DFT results

When Mo on Hf's site in 1T-HfS2 (P-3m1) is calculated with r2SCAN+rVV10 (remark: the spin is unsure; this charge state isn't settled), the m_loc(Mo), q = +1, PAW-sphere projection is 0.94 μB and the m_loc(Mo), q = 0, PAW-sphere projection is 1.61 μB.